Calculated properties

A-type lanthanum(III) oxide, Co incorporated on the La sublattice, charge -1, spin 3/2, about C3v symmetry, nucleus: Co with 4 O at 2.00 to 2.08 Å, part of the defect and with the most spin by r2SCAN on HSE06 geometries => net spin within the atom's Voronoi cell 2.638 electrons